First-principles data

Calculations on the ligand transfer O* + SOF2 → O-SOF* + F*, which hands F to a top Hf atom (originally bonded to 6 O) on clean m-HfO₂(1̄11) (in-plane supercell area: 1.31 nm2) with rev-vdW-DF2//r2SCAN+rVV10 (remark: not checked against measurements) yield an E(TS) − E(adsorbed state) of 0.01 eV, an E_TS − E_separated reactants of -0.88 eV, a reverse barrier of 1.38 eV and an overall activation energy, taken as the largest climb from any state to a later one of 0.01 eV. With rev-vdW-DF2, we obtain for SiH₃SiH₂SiH₂/C54-TiSi₂(111) (Si termination, CH₃ precoverage 10.3 nm⁻²) (periodic surface cell of 1.36 square nanometres) (remark: the surface itself rearranges; the layer rearranges into a higher form than its reference, and a lower one may exist; the layer has a lower arrangement that the search missed; may include a further rebuilding of the surface) a shortest bond from adsorbate Si to surface Si of 2.46 angstrom, a longest Si–H bond in the adsorbed species of 1.51 angstrom and a max. Si-Si bond length (adsorbate) of 2.37 angstrom. Calculations on the reaction N-WCl4* + NH3 + NH3 → N-WCl3(NH2)* + NH3·HCl (co-reactant's ligand exchange; following N-H* + WCl5 → N-WCl4* + HCl; the grafted W is bonded to one N of the surface; one surface proton has also moved) on β-Si₃N₄(0001) with mixed NH₂ (6.0 per nm²) and NH (6.0 per nm²) termination (1.50 nm² simulation cell) with transition-state theory on ωB97M-V//r2SCAN+rVV10 (remark: r2SCAN+rVV10 missed its lab check on barriers; the products lie above the transition state) yield a log10 of the rate coefficient in s⁻¹ for crossing the barrier out of the adsorbed state at 100 °C of -4.0, a log10 of the rate coefficient in s⁻¹ for crossing the barrier out of the adsorbed state at 200 °C of -0.6, a log10 of the rate coefficient in s⁻¹ for crossing the barrier out of the adsorbed state at 300 °C of 1.7 and a log10 of the rate coefficient in s⁻¹ for crossing the barrier out of the adsorbed state at 400 °C of 3.2. Calculations on the band of the symmetric C-H stretch of CH3 bonded to C (mixed with the antisymmetric C-H stretch of CH2 bonded to two C; one mode per cell) at the reacting site after the step O-H* + Ru(EtCp)2 → O-Ru(EtCp)* + EtCpH on hydroxylated α-Al2O3(0001), with 15.3 bridging OH per nm² (1.4 nm² cell) with r2SCAN+rVV10 (remark: not checked against measurements; the product may have lower forms) yield an infrared band strength per cell for out-of-plane polarisation of 6.5 km/mol. With HSE06, we obtain for a regular Ge-Ge bond with 2 added H in the interfacial region of GeO₂ on Ge(001) (in the germanium, 1.1 Å away from interface 1) (remark: one site in one model; not checked against measurements) a binding energy (positive if bound) relative to 2 separate atoms of interstitial H 6.3 Å into the Ge (Fermi level at mid-gap of Ge) of 2.70 eV and a binding energy (positive if bound) relative to 2 separate atoms of interstitial H 6.3 Å into the Ge (Fermi level at the CBM of Ge) of 2.03 eV. Calculations on the reaction Rh(EtCp)(cod)* → Rh(EtCp)* + cod* on Rh(111) precovered with 7.6 O per nm² (1.57 nm² cell, cod: 1,5-cyclooctadiene) with harmonic transition-state theory on rev-vdW-DF2 (remark: this method missed its lab check on clean surfaces' barriers; the layer has a lower arrangement that the search missed; the search may have missed a lower arrangement of the layer; the path may rise further; only an estimate, as no saddle converged; may be too fast, as any rise to the separated fragments isn't counted) yield a base-10 logarithm of the reaction probability per incident gas molecule at 300 °C, if not blocked by the layer of -4.7. With PBEsol, we obtain for a 2-atom Re cluster on θ-TaN(0001), with a full layer of NH in the places of the next N (lowest form found, unreacted with the surface) (remark: the same calculation in r2SCAN+rVV10 missed its lab check; rests on an intact structure that is metastable against reacting with the surface; an idealized termination) an energy per atom to break the cluster up completely into isolated adatoms on the surface of 0.60 eV, an energy required to detach a single atom from the cluster onto the bare surface as an isolated adatom of 1.19 eV, an E_f/atom, referenced to the bulk metal of 4.12 eV and a cohesive energy per atom of the adsorbed cluster, including its bonding to the surface, vs. free atoms (positive = bound) of 4.67 eV. With rev-vdW-DF2, we obtain for the reaction Ru(hfac)2(CO)2* → Ru(hfac)2(CO)* + CO* on Ru(0001) precovered with 3.8 CO per nm² (1.59 nm² cell, hfac: hexafluoroacetylacetonate) (remark: this method missed its lab check on clean surfaces' barriers) an activation barrier relative to the adsorbed reactant of 0.25 eV and a change in transition-state energy from the clean surface, with both energies relative to the gas of 0.32 eV. Calculations on the Si–La complex (Si_Hf–La_Hf) in hafnium silicate (I4₁/amd) (charge -2, spin 1/2, about C1 symmetry, nucleus: O with 2 Si at 1.64 to 1.71 Å and 1 La at 2.46 Å, 1.71 Å from the atom with the most spin) with HSE06 yield a site-projected net spin of p character (PAW sphere) of 0.025 electrons. Calculations on an O atom (bonded to 3 Ga; 3.39 Å from the defect) at an O vacancy holding two H (charge 0; as two H on metals; the missing O was bonded to 3 Ga; nearest metals Ga at 1.9 Å, Ga at 2.1 Å, Ga at 2.6 Å, Ga at 3.0 Å and Ga at 3.4 Å) in a-GaZnO (Ga:Zn = 5:1) with LAK on r2SCAN geometries (remark: such values missed their lab check; a learned potential made the glass) yield a ¹⁷O quadrupole coupling constant (C_Q) of 2.07 MHz. With LDA, we obtain for cation–anion codoped Pca2₁ Hf₀.₅Zr₀.₅O₂ (La on 3.12% of cation sites, H on 1.56% of anion sites) (fully relaxed at zero stress, one Zr₁₆Hf₁₅LaO₆₃H special quasirandom structure, uniform switching path that exchanges the polar and spacer layers) (remark: not checked against measurements) a ΔE between final and initial polarization states, E_final − E_initial, with dopants kept on their original sites of 15.1 meV per formula unit and a half of the polarisation reversal 2P_s along the c-axis of 54.6 μC/cm². Calculations on the reaction O(surface) + F2(g) → 2 F(surface) + 1/2 O2(g) on SiO₂(0001) α-quartz surface bearing 9.7 F atoms per square nanometre, after each of 2.8 O atoms per square nanometre was swapped for 2 F atoms (in-plane supercell area: 1.44 nm2) with rev-vdW-DF2//r2SCAN+rVV10 (remark: not checked against measurements) yield an average reaction energy from zero to this coverage of -3.71 eV.